Compound & Symmetry & System & Theory & Result \\
\hline
Sn$_{2}$Ag$_{2}$Sr & I4/mmm, no. 139 & neutral strontium-site vacancy, in the strontium-rich limit & r²SCAN & E$_{form}$ 3.61 eV \\
Ru3Al2B2 & Cmmm & neutral Ru vacancy, site 4i at 0 0.17 0, Ru-rich & r²SCAN & E$_{form}$ 1.03 eV \\
SnAgMg$_{2}$ & P4/mmm, no. 123 & (100) surface, a half-occupied layer of Mg termination above AgSn & r²SCAN & Mg surface-atom displacement along the outward normal, referenced to the slab center -0.22 Å \\
AlHg$_{2}$CuTe$_{4}$ & Pmn2$_{1}$, no. 31 & hydrogen interstitial, at the chemical potential limit most favorable to the defect & r²SCAN+rVV10 with HSE06 band edges & ΔH$_{f}$ (E$_{F}$ = E$_{VBM}$ + E$_{g}$/2) 1.73 eV \\